1. W₃Te₄ [P6₃/m, #176]: DFT-PBEsol mean density of states in a window of roughly ±0.4 eV centred on EF 0.568 states/eV per atom, modulus of rigidity (Hill average) 47.36 GPa, VRH Young's modulus 116.2 GPa, c11 117.2 GPa, c12 43.89 GPa, c13 41.18 GPa
2. La₃GdY₄Bi₄ [C2/m, #12]: DFT-r2SCAN mean density of states in a window of roughly ±0.4 eV centred on EF 0.730 states/eV per atom, spin polarisation of the electronic states near the Fermi level -2.34 %, largest local magnetic moment (spin contribution) 7.674 Bohr magnetons, energy relative to the composition-weighted average of LaYBi and GdYBi in their I4/mmm forms 5.26 meV atom⁻¹
3. Mg3Hf5ZrIn3 [P-1]: DFT-r2SCAN mean density of states in a window of roughly ±0.4 eV centred on EF 0.767 states/eV per atom, highest zone-center phonon frequency of the computed cell 274.1 1/cm, energy relative to the composition-weighted average of MgZr₂In and MgHf₂In in their P4/mmm forms -0.623 meV atom⁻¹
4. TiIn [Pmma, #51]: DFT-HSE06 mean density of states in a window of roughly ±0.4 eV centred on EF 0.669 states/eV per atom
5. W₆Al₂GaC₃ [Cm, #8]: optB86b-vdW mean density of states in a window of roughly ±0.4 eV centred on EF 0.604 states/eV per atom
6. Ag₃Cu₅ [Cmmm, #65]: DFT-r2SCAN mean density of states in a window of roughly ±0.4 eV centred on EF 0.282 states/eV per atom, highest zone-center phonon frequency of the computed cell 214.2 1/cm
7. CrWPt₈Pd₂ [Fmmm, #69]: DFT-r2SCAN mean density of states in a window of roughly ±0.4 eV centred on EF 1.025 states/eV per atom, spin polarisation of the electronic states near the Fermi level 13.79 %, highest zone-center phonon frequency of the computed cell 216.9 1/cm, largest local magnetic moment (spin contribution) 2.903 Bohr magnetons, energy relative to the composition-weighted average of WPt₄Pd and CrPt₄Pd in their Pmmm forms 0.225 meV atom⁻¹
8. NbSi2C3 [P63mc]: MS-PBEl mean density of states in a window of roughly ±0.4 eV centred on EF 0.314 states/eV per atom
9. CrCo₄ [I4/m, #87]: DFT (LDA) (remark: doubtful) mean density of states in a window of roughly ±0.4 eV centred on EF 1.553 states/eV per atom, spin polarisation of the electronic states near the Fermi level -25.53 %, largest local magnetic moment (spin contribution) 1.110 Bohr magnetons
10. Sc₄HfTiIr₆ [C2/m, #12], under biaxial strain of +1% in the (100) plane: r²SCAN+SOC mean density of states in a window of roughly ±0.4 eV centred on EF 0.428 states/eV per atom
11. HfNbSi₂O₇ [C2, #5], lattice fixed to that of HfVSi₂O₇: rSCAN mean density of states in a window of roughly ±0.4 eV centred on EF 0.358 states/eV per atom
12. rock-salt titanium monocarbide: DFT-PBEsol mean density of states in a window of roughly ±0.4 eV centred on EF 0.162 states/eV per atom, modulus of rigidity (Hill average) 186.5 GPa, VRH Young's modulus 453.8 GPa, highest zone-center phonon frequency of the computed cell 696.0 1/cm, VRH Poisson's ratio 0.216, aggregate compressional wave velocity VP 10.13 km/s [measured: shear modulus = 186 GPa (face centered cubic), Young's modulus = 451 GPa (fcc), Poisson's ratio = 0.19 (ceramic, 298 K, hot-pressed, pulse echo overlap), longitudinal speed of sound = 10.03 km/s (298 K)]
13. Cs₂PbClI₄Br [I4mm, #107]: BLYP mean density of states in a window of roughly ±0.4 eV centred on EF 0.444 states/eV per atom
14. ZrTiW4Mo6 [C2/m], on the lattice of ZrTiV4Mo6: optPBE-vdW mean density of states in a window of roughly ±0.4 eV centred on EF 0.613 states/eV per atom
15. HfZrZnN [C2/m]: r²SCAN+SOC mean density of states in a window of roughly ±0.4 eV centred on EF 0.381 states/eV per atom
16. BaLaAu₂Sn₂ [C2/m, #12]: DFT-r2SCAN (remark: doubtful: it relaxed to a cell whose proportions differ from the given one's by over 8%) mean density of states in a window of roughly ±0.4 eV centred on EF 0.624 states/eV per atom
17. BaMg3La2 [P4/mmm]: WC mean density of states in a window of roughly ±0.4 eV centred on EF 0.948 states/eV per atom
18. cobalt digermanide (CoGe₂) [Cmce, #64], under biaxial strain of -1.5% in the (100) plane: vdW-DF3-opt2 mean density of states in a window of roughly ±0.4 eV centred on EF 0.439 states/eV per atom
19. As₂SSe₂ [Immm, #71]: DFT-PBEsol mean density of states in a window of roughly ±0.4 eV centred on EF 0.334 states/eV per atom, modulus of rigidity (Hill average) 29.46 GPa, VRH Young's modulus 74.81 GPa, highest zone-center phonon frequency of the computed cell 245.9 1/cm, VRH Poisson's ratio 0.270, aggregate compressional wave velocity VP 4.211 km/s
20. LiLuAg [P-62m, #189]: WC mean density of states in a window of roughly ±0.4 eV centred on EF 0.762 states/eV per atom
21. PdAlSn [F-43m, #216]: DFT (LDA) mean density of states in a window of roughly ±0.4 eV centred on EF 0.318 states/eV per atom, energy relative to the composition-weighted average of PdAl₂ and PdSn₂ in their Fm-3m forms -0.897 meV atom⁻¹
22. Ta₂Te₃Se [P-3m1, #164]: optB86b-vdW mean density of states in a window of roughly ±0.4 eV centred on EF 0.545 states/eV per atom
23. perovskite strontium ferrate(IV): DFT-r2SCAN mean density of states in a window of roughly ±0.4 eV centred on EF 0.162 states/eV per atom, spin polarisation of the electronic states near the Fermi level 11.48 %, highest zone-center phonon frequency of the computed cell 535.3 1/cm, largest local magnetic moment (spin contribution) 3.309 Bohr magnetons [measured: ordered moment = 2.7 μB (cubic perovskite, for Fe, spiral order, near-stoichiometric oxygen)]
24. Sc₄Au₄CuAg₃ [I4mm, #107]: DFT-r2SCAN mean density of states in a window of roughly ±0.4 eV centred on EF 0.349 states/eV per atom, highest zone-center phonon frequency of the computed cell 241.7 1/cm, energy relative to the composition-weighted average of ScAuAg and ScAuCu in their P4/mmm forms 8.302 meV atom⁻¹